{"compound": "reaction MoH2Cp2* → MoH2(cyclo[CCHCHCHCH])(Cp)* + H* on Mo(110) precovered with 1.7 (Cp) per nm²", "system": "slab area 1.75 × 10⁻¹⁴ cm² per cell", "method": "RPBE//rev-vdW-DF2", "forward barrier Ea,fwd, referenced to the adsorbed reactant [eV]": 0.99, "transition-state energy referenced to the vapor-phase reactant [eV]": -0.32}
{"compound": "breakdown of CH2OH already adsorbed on iridium (111) into CH2* and OH*", "method": "optB88-vdW//rev-vdW-DF2", "remark": "not checked against measurements", "surface reaction energy ΔE, each adsorbate in its own cell [eV]": 0.13}
{"compound": "clean TiN(100)", "system": "reaction H2 → H* + H* (dissociative adsorption), slab model with a 1.16 nm² lateral cell", "method": "RPBE//r2SCAN+rVV10", "remark": "r2SCAN+rVV10 missed its lab check on barriers", "transition-state energy relative to the separated reactants [eV]": 1.02, "reverse activation energy [eV]": 0.06}
{"compound": "clean anatase TiO2(101) surface", "system": "O atom (in Cl3MoO; bonded to Mo, and to Ti of the surface) of reacted MoOCl4 (split into Cl3MoO (on O and Ti) and Cl (on Ti)), adsorption density 0.86 nm⁻²", "method": "r2SCAN ΔSCF on r2SCAN+rVV10 geometries", "remark": "not checked against measurements; other products may be lower", "O 1s core-level shift (CLS) from the line of O bound to Mo in gas-phase MoOCl4 [eV]": -1.93, "initial-state contribution to the O 1s core-level shift relative to O bonded to Mo in gas-phase MoOCl4 [eV]": -0.58, "core-hole screening part of the O 1s CLS relative to O bonded to Mo in an isolated MoOCl4 molecule [eV]": -1.35}
{"compound": "gas-phase reaction SbEt2 → SbEt + Et", "method": "a collision-limit estimate on r2SCAN-D4//PBE0-D3(BJ)", "remark": "not checked against measurements", "log10 of an upper bound on the high-pressure rate constant in s⁻¹ at 200 °C": -1.3, "log10 of an upper bound on the high-pressure rate constant in s⁻¹ at 300 °C": 2.3, "log10 of an upper bound on the high-pressure rate constant in s⁻¹ at 400 °C": 4.9}
{"compound": "single Rh adatom on a (1×1) Co bilayer on Rh(111)", "method": "transition-state theory on RPBE", "remark": "not checked against measurements; it's partly embedded in the top layer; the added element's arrangement is assumed; the prefactor is assumed, and may be tenfold off", "rate constant k_hop(25 °C) per path, easiest direction [s⁻¹]": 4.8e+08, "rate constant k_hop(100 °C) per path, easiest direction [s⁻¹]": 4.1e+09, "rate constant k_hop(250 °C) per path, easiest direction [s⁻¹]": 5e+10, "rate constant k_hop(400 °C) per path, easiest direction [s⁻¹]": 2.1e+11}
{"compound": "N vacancy near the SiO2/Si3N4 interface", "system": "3.1 Å deep in the a-Si3N4 layer measured from interface 1, bonded to 3 Si", "method": "TASK", "remark": "one site in one model; a nearby site is lower; a lower state of another sort isn't counted; not converged with the cell's size; the same calculation in HSE06 missed its lab check", "effective correlation energy U_eff at charge state -2 [eV]": -1.82, "effective correlation energy U_eff at charge state -3 [eV]": 1.68}
{"compound": "lone silver adatom on suspended monolayer 1H-MoS2 with a molybdenum monovacancy", "method": "RPBE on r2SCAN+rVV10 geometries", "remark": "not checked against measurements; leaving the opening costs more", "through-sheet diffusion barrier from where the atom lands [eV]": 0.03}